Simulation summary

Task: estimate the PET-OMAD-S (machine-learned potential) result for TiWRuC [P-6m2].
Answer: volume 12.4 Å³ per atom

Task: estimate the GGA-PBEsol result for B3N2P [I-4m2].
Answer: volume 7.6 Å³ per atom

Task: estimate the GGA-PBEsol result for NaLi5S3 [Imm2].
Answer: mean high-frequency relative permittivity 3.868 and direction-averaged n(0) 1.967

Q: What does BLYP+D3(BJ) give for Sr2PI [R-3m]?
A: The formation energy is -1.93 eV/atom.